DFT results

Formula; Space group; System; Theory; Result; expt.
Li5Zn2N3; R-3m; gap: HSE06, wavelength: 589, thickness: 500; r²SCAN with independent particles and HSE06's gap, at long wavelengths; "independent-particle refractive index in the long-wavelength limit 2.37; long-wavelength birefringence in the independent-particle approximation 0.341"; -
TiF4; P1; (-211) surface; r²SCAN+U+rVV10; surface energy 0.3 J m⁻²; -
CsSr2LaRu8As8; P4/mmm; -; DFT (r2SCAN); "ρ 7.37 g cm⁻³; decomposition energy (negative if stable) 5 meV per atom; cohesive energy (E_coh) 4.80 eV/atom; density of states at the Fermi level 0.41 per eV per atom"; -
TiAl₂O₅; No. 62; -; DFT (r2SCAN); E_f -3.3 eV/atom; TiAl2O5 (Cmcm): formation enthalpy = -2625.5 kJ/mol (298 K)
Ti₂Ba₂₅Cs₂O₂₈; No. 99; -; r²SCAN+rVV10; E_f -2.8 eV/atom; -
BiRhLi₂; No. 216; -; r²SCAN+rVV10; calculated band gap Eg 0.0 eV; -
WCoGdNaO₆; No. 4; -; hybrid DFT (HSE06); mean atomic volume 12 Å3/atom; -
NaYS4; P4/nbm; -; rev-vdW-DF2; "ρ 3.26 g cm⁻³; decomposition energy (negative if stable) 22 meV per atom"; -
LiCuO2; P-4m2; -; r²SCAN+U+rVV10; E_f -1.2 eV/atom; -
Sn₂Ni₃Li; No. 58; (001)-oriented surface, no spin; DFT (r2SCAN); surface energy 1.1 J m⁻²; -
Al₃As₅O₁₂; No. 146; -; hybrid DFT (HSE06); calculated band gap Eg 5.0 eV; -
Pt₂RhRu₇; No. 160; -; DFT (r2SCAN); total magnetic moment per atom 0.0 μB/atom; -